First-principles data

Q: What does PET-OMat-S (machine-learned potential) give for FeIn2S4 (space group I-4) (-1% biaxial strain in the (110) plane)?
A: The mean atomic volume is 24 Å^3/atom.

Task: estimate the HSE06 result for orthorhombic Ag1 Co2 Mo4 Ni1 (space group Pmm2, No. 25).
Answer: electronic DOS in a window of about ±0.4 eV centered on the Fermi energy 0.592 states/eV per atom

Task: estimate the PBEsol result for WAg2Ni2 (space group C2/m).
Answer: mean atomic volume 14 Å^3/atom

Q: What does RS-DDH give for triclinic C₆H₂B₂Cl₂Se₄ (space group P1̄, No. 2)?
A: The computed energy band gap is 5.0 eV.

Q: What does PBEsol give for Sr2PI (space group R-3m) (on the lattice of Sr2AsI)?
A: The θD from the mean sound velocity is 213.4 K.

Q: What does r2SCAN+D3(BJ) give for monoclinic C1 Cl3 F3 Ge1 (space group C2/m, No. 12) (on the lattice of CCl3F3Si) (remark: doubtful)?
A: The average electron effective mass is 2.22 m0.

Q: What does r2SCAN give for trigonal Al2 Ba1 Mn2 O8 (space group P3̄, No. 147)?
A: The magnetic moment is 0.5 Bohr magnetons per atom.

Q: What does GLLB-SC give for tetragonal ZrO₂ (+0.75% shear strain between [001] and [110])?
A: The average electron effective mass is 1.03 m0.

Q: What does PBEsol give for monoclinic Ag2 As1 S3 Se1 Zn1 (space group Cm, No. 8) (Cm order with 50% unlike pairs)?
A: The formation enthalpy is -0.2 eV atom⁻¹.

Q: What does PET-OMat-S (machine-learned potential) give for hexagonal Al1 C2 Hf1 W2 (space group P6₃/mmc, No. 194)?
A: The bulk modulus B is 228 GPa.

Q: What does PBEsol give for trigonal Hf1 P4 Zr3 (space group P3̄m1, No. 164)?
A: The electronic DOS in a window of about ±0.4 eV centered on the Fermi energy is 0.290 states/eV per atom.

Task: estimate the revTPSS result for rhombohedral Ag2 Mo2 O8 Pb1 (space group R3̄m, No. 166).
Answer: directional harmonic mean hole mass ⟨1/mh*⟩⁻¹ 0.822 m0

Q: What does PBEsol give for monoclinic S3 Se1 Te2 Zn6 (space group Cm, No. 8)?
A: The formation enthalpy is -0.6 eV atom⁻¹.

Q: What does SCAN give for Al2Ga2Sb3As (space group P3m1)?
A: The median photon energy of the optical transitions is 3.589 eV.

Task: estimate the PET-OMAD-S (machine-learned potential) result for cubic Au12 Cu1 Zn3 (space group Im3̄m, No. 229) (-1.2% biaxial strain in the (001) plane).
Answer: mean atomic volume 16 Å^3/atom

Task: estimate the WC result for trigonal Cd2 S2 Se1 Zn1 (space group P3m1, No. 156) (at 1.5 GPa).
Answer: directional harmonic mean hole mass ⟨1/mh*⟩⁻¹ 0.243 m0

Q: What does PBEsol+DMFT give for rhombohedral Al4 Mn1 Pd2 (space group R3̄m, No. 166) (on the lattice of MnNi2Al4)?
A: The largest screened d-shell local moment in the paramagnetic phase is 1.415 μB, the largest instantaneous d-shell magnetic moment is 2.246 μB and the quasiparticle mass enhancement factor m*/mb is 2.234.

Q: What does r2SCAN+D3(BJ) give for monoclinic Nb2 Pd1 Se6 (space group C2/m, No. 12)?
A: The electronic DOS in a window of about ±0.2 eV centered on the Fermi energy is 0.522 states/eV per atom.

Task: estimate the BLYP result for Y3Sc2SiTe5 (space group C2/m).
Answer: computed energy band gap 0.0 eV

Q: What does rVV10 give for monoclinic Hf2 S5 Se1 V1 (space group Cm, No. 8)?
A: The electronic DOS in a window of about ±0.2 eV centered on the Fermi energy is 0.451 states/eV per atom, the electron spin polarization in an energy window around EF is 95.46 % and the largest single-site spin moment (m_max) is 1.109 μB.

Q: What does SG4 give for rhombohedral O7 S1 Sn4 (space group R3, No. 146)?
A: The median photon energy of the optical transitions is 5.302 eV.

Task: estimate the WC result for AlBN2 (space group P-4m2) (-1.5% biaxial strain in the (110) plane) (remark: doubtful).
Answer: directional harmonic mean hole mass ⟨1/mh*⟩⁻¹ 0.891 m0

Q: What does HSE06+D3(BJ) give for trigonal Al2 S2 Se3 Zn2 (space group P3̄m1, No. 164)?
A: The computed energy band gap is 1.3 eV.

Q: What does PET-OMat-S (machine-learned potential) give for tetragonal Bi2 Mg4 P2 Pb1 (space group P4/mmm, No. 123) (remark: without LO-TO splitting)?
A: The ω_max(Γ) is 342 cm-1.